[r2SCAN+rVV10] Si(100)-(2×1) surface with every surface dimer terminated by one Br per atom, etch step (*Si)2SiBr2 + HBr(g) → (*Si)SiBr3 + *SiH (HBr breaking the Si-Si back bond; once the site has reacted with 1 Br2), surface unit cell of 1.18 nm² (remark: includes the strain of a crowded layer; one ligand starts as a bridge to another atom; other bonds change too; the saddle covers only a later part of the step): silicon-bromine distance in the transition-state geometry, for the bond that forms = 3.44 Å, silicon-hydrogen distance in the transition-state geometry, for the bond that forms = 1.65 Å, Br-H separation at the saddle point (bond broken in the reaction) = 1.92 Å, Si···Si separation in the transition state, a bond that is broken = 2.68 Å, lower bound on the barrier's imaginary frequency along the reaction coordinate at the transition state = 478 1/cm